First-principles data

With r2SCAN, we obtain for a (101̄0)-oriented surface of DyFe₂Al intermetallic in P3̄m1, No. 164 a specific surface energy of 1.5 J/m^2.
Calculations on Ga₄GeC₄ in P6₃mc, No. 186 with r2SCAN yield an atomic volume of 12 Å³ per atom.
Calculations on La₂₇Pt₁₇Pb intermetallic in P1, No. 1 with r2SCAN yield a calculated E_gap of 0.0 eV.
Calculations on Ag₂HgGeSe₄ in I4̄2m, No. 121 with r2SCAN yield a crystal density of 6.28 g/cm3, an energy above the convex hull of competing phases of 8 meV per atom and a cohesive energy of 2.77 eV atom⁻¹.